Calculated properties

[HSE06 hybrid DFT] alpha-quartz GeO2 (0001), 17.1 Å thin film: calculated E_g^dir = 5.215 eV [observed: bulk GeO2 (hexagonal, quartz type, P3121): band gap = 6.6 eV]
[DFT (PBE)] ZrCuInBi (100) (space group P4/nmm), 6.3 Å thin film: avg. NN distance r_NN = 2.871 Å, height difference between the highest and lowest nuclei in the film = 4.659 Å, min. internuclear distance = 2.704 Å
[DFT-LDA] ordered Sn0.5Ge0.5SSe (space group Pm), free-standing 2D crystal, 1 ML (remark: doubtful): E_vac − E_CBM = 5.80 eV
[DFT (PBEsol)] CoNiGeSi (010) (space group Pmc21), 5.8 Å thin film: surface energy = 2.42 J/m²